- WMo₂Pt₆ (C2/m), neutral tungsten-on-molybdenum antisite, 27-atom cell, from the pure elements: PBEsol formation energy 0.08 eV